According to PBE, neutral Pb_i in trigonal PbSnAg5O6 in P312, no. 149 (26-atom cell) has a D(E) averaged from about 0.4 eV below to about 0.4 eV above EF of 0.134 states/eV per atom.
At the r²SCAN+rVV10 level, C_N (next to 6 Zr) in monoclinic Zr5HfN6 in C2/m, no. 12 (16.7% C) shows a D(E) averaged from about 0.4 eV below to about 0.4 eV above EF of 0.288 states/eV per atom.
At the PBEsol level, spinel In2MnO4 (remark: not the ground state; doubtful) shows a D(E) averaged from about 0.4 eV below to about 0.4 eV above EF of 0.039 states/eV per atom and a spin polarization near the Fermi level of 75.90 %.
According to SCAN, orthorhombic Al12NbTa2Ti in Pmmm, no. 47 has a D(E) averaged from about 0.4 eV below to about 0.4 eV above EF of 0.243 states/eV per atom.
According to r²SCAN+SOC, neutral V_Mo in hexagonal MoWO2S2 in P-6m2, no. 187 (24-atom cell) (remark: doubtful: the average over energy may be far from the value at the Fermi level itself, and can even change the other way) has a D(E) averaged from about 0.4 eV below to about 0.4 eV above EF of 0.098 states/eV per atom.
At the PBEsol level, As_Si (next to 3 Mo, 5 Si and 2 W) in monoclinic MoW2Si6 in C2/m, no. 12 (1 in 18) shows a D(E) averaged from about 0.4 eV below to about 0.4 eV above EF of 0.171 states/eV per atom.
At the r2SCAN level, trigonal PdTeSe in P3m1, no. 156 shows a D(E) averaged from about 0.4 eV below to about 0.4 eV above EF of 0.406 states/eV per atom.
According to PBEsol, neutral V_Mo in hexagonal Fe3Mo in P63/mmc, no. 194 (24-atom cell) has a D(E) averaged from about 0.4 eV below to about 0.4 eV above EF of 1.378 states/eV per atom, a spin polarization near the Fermi level of -11.45 %, a total magnetization of the cell of 11.14 Bohr magnetons and a maximum spin magnetic moment on a single atom of 1.215 Bohr magnetons.
At the RPBE level, D023 Al3Hf shows a D(E) averaged from about 0.4 eV below to about 0.4 eV above EF of 0.275 states/eV per atom.
According to PBE, Pb substituting for Ga in GaAlNAs in R3m (1 in 7) has a D(E) averaged from about 0.4 eV below to about 0.4 eV above EF of 0.230 states/eV per atom.
At the PBEsol level, Ni_Co (next to 12 Co) in tetragonal Co3Fe in P4/mmm, no. 123 (1 in 24) shows a D(E) averaged from about 0.4 eV below to about 0.4 eV above EF of 1.177 states/eV per atom, a spin polarization near the Fermi level of -41.57 %, a total magnetization of the cell of 56.83 Bohr magnetons and a maximum spin magnetic moment on a single atom of 2.420 Bohr magnetons.
At the AM05 level, Pt2Ni6GeSi7 in Pm shows a D(E) averaged from about 0.4 eV below to about 0.4 eV above EF of 0.284 states/eV per atom.
According to r2SCAN, Sn substituting for Ga in InGaTe2 in R-3m (1 in 7) has a D(E) averaged from about 0.4 eV below to about 0.4 eV above EF of 0.409 states/eV per atom.
According to r2SCAN, neutral Se_Mo in trigonal MoTiS2Se2 in P3m1, no. 156 (24-atom cell) has a D(E) averaged from about 0.4 eV below to about 0.4 eV above EF of 0.377 states/eV per atom.
According to r2SCAN, a neutral Au-on-Mg antisite in B2 MgAu in Pm-3m (32-atom cell) has a D(E) averaged from about 0.4 eV below to about 0.4 eV above EF of 0.253 states/eV per atom.
According to r2SCAN, cubic Ag3AsO4 in P-43n, no. 218 has a D(E) averaged from about 0.4 eV below to about 0.4 eV above EF of 0.054 states/eV per atom.